At the r2SCAN+rVV10 level, AlTe (R3m) shows a total magnetic moment per atom of 0.0 μ_B/atom.
According to HSE06, KNaCaSiS₄ (#4) has a total magnetic moment per atom of 0.0 μ_B/atom.
At the r2SCAN level, CaBeO₂ (#152) shows a total magnetic moment per atom of 0.0 μ_B/atom.
At the r2SCAN level, TlCuHfSe₃ (#63) shows a total magnetic moment per atom of 0.0 μ_B/atom.
According to r2SCAN, BiScO3 (R3c) has a total magnetic moment per atom of 0.0 μ_B/atom.
According to optB86b-vdW, 1T-TaS2 (P-3m1) has a total magnetic moment per atom of 0.0 μ_B/atom.
At the r2SCAN level, HgGe₆SiSb₂ (#119) shows a total magnetic moment per atom of 0.0 μ_B/atom.
At the HSE06+D3 level, MoNCl (#160) shows a total magnetic moment per atom of 0.0 μ_B/atom.
At the r2SCAN+rVV10 level, ordered CdSe₀.₂₅S₀.₇₅ (#215) shows a total magnetic moment per atom of 0.0 μ_B/atom.
According to r2SCAN, Ti₃GeO (#63) has a total magnetic moment per atom of 0.0 μ_B/atom.
According to r2SCAN, MoCoGa (#216) has a total magnetic moment per atom of 0.0 μ_B/atom.
At the HSE06 level, CsMg5Ge2Sb (P42/mnm) shows a total magnetic moment per atom of 0.0 μ_B/atom.